We ran optB88-vdW//rev-vdW-DF2 on Me-amd* + NH<sub>3</sub>* → HMe-amd* + NH<sub>2</sub>* on the Ru(10-15) surface (HMe-amd: N,N'-dimethylacetamidine, Me-amd: N,N'-dimethylacetamidinate) (remark: the same calculation in rev-vdW-DF2 missed its lab check) and found that its E<sub>act</sub> vs. separately adsorbed reactants is 0.88 eV.